{"formula": "Y₂V₄Ga₃C₃", "sg": "#15", "xc": "r²SCAN", "E_f [eV/atom]": -0.64}
{"formula": "Ti₃TaZn₂", "sg": "#47", "xc": "r²SCAN", "E_f [eV/atom]": -0.14}
{"formula": "Hf4TiZn", "sg": "P4/mmm", "xc": "r²SCAN", "E_f [eV/atom]": -0.05}
{"formula": "ZrCuSi", "sg": "#62", "xc": "r²SCAN", "E_f [eV/atom]": -0.71}
{"formula": "ScZnGa₅", "sg": "#123", "xc": "r²SCAN", "E_f [eV/atom]": -0.21}
{"formula": "Ba₆SrPt", "sg": "#12", "xc": "r²SCAN", "E_f [eV/atom]": -0.23}
{"formula": "Cu₂Ge(PO₄)₂(OH)₂·4H₂O", "sg": "#14", "xc": "r²SCAN", "E_f [eV/atom]": -1.43}
{"formula": "Au₃Ge₂Sb₂", "sg": "#12", "xc": "r²SCAN", "E_f [eV/atom]": 0.05}
{"formula": "Y4Mg3Pt2", "sg": "P2/m", "xc": "r²SCAN", "E_f [eV/atom]": -0.67}
{"formula": "CsCl₄F", "sg": "#12", "xc": "r²SCAN+rVV10", "E_f [eV/atom]": -1.09}
{"formula": "Ti₆Pd₇Al₁₆", "sg": "#225", "xc": "r²SCAN", "E_f [eV/atom]": -0.68}
{"formula": "Sc₂PtS", "sg": "#63", "xc": "r²SCAN", "E_f [eV/atom]": -1.69}
{"formula": "C₁₂H₈Cl₂FeO₄S₈", "sg": "#2", "xc": "r²SCAN+rVV10", "E_f [eV/atom]": -0.25}
{"formula": "Ti₂CoIr", "sg": "#123", "xc": "r²SCAN", "E_f [eV/atom]": -0.71}
{"formula": "SrPt₃Ge₂", "sg": "#194", "xc": "r²SCAN", "E_f [eV/atom]": -0.73}
{"formula": "W₃NiIr₄", "sg": "#139", "xc": "r²SCAN", "E_f [eV/atom]": -0.25}